| formula | system | theory | Nb–I distance (bond broken in the reaction) [Å] | Mayer bond index of the Nb-I bond that the reaction cleaves | H–N distance (bond broken in the reaction) [Å] | Mayer bond index of the H-N bond that the reaction cleaves | Nb-N internuclear distance for the bond formed in going from reactants to products [Å] | Mayer bond order of the new Nb–N bond made by the reaction |
|---|---|---|---|---|---|---|---|---|
| pre-reaction complex of the gas-phase protolysis NbI5 + HN(CH3)2 → Nb(N(CH3)2)I4 + HI | singlet | ωB97X-D3(BJ) | 2.69 | 1.19 | 1.02 | 0.93 | 2.44 | 0.37 |